Within HSE06 hybrid DFT, monoclinic ordered In0.25Al0.75As0.25P0.25Sb0.5 in Cm is found to have a mean bond length at the As site for 4-fold coordination of 2.549 angstrom and a mean bond length at the P site for 4-fold coordination of 2.474 angstrom.
Within HSE06 hybrid DFT, orthorhombic ordered CsMg0.5Cd0.5As0.25P0.75 in Fmm2 is found to have a mean bond length at the As site for 4-fold coordination of 2.766 angstrom.
monoclinic In4AlAsN2Sb2 in Cm was studied in r2SCAN meta-GGA, where its mean bond length at the As site for 4-fold coordination equals 2.578 angstrom and its mean bond length at the N site for 4-fold coordination equals 2.202 angstrom.
Within r2SCAN meta-GGA, monoclinic Al5NAs2PSb in Cm is found to have a mean bond length at the As site for 4-fold coordination of 2.449 angstrom and a mean bond length at the P site for 4-fold coordination of 2.365 angstrom.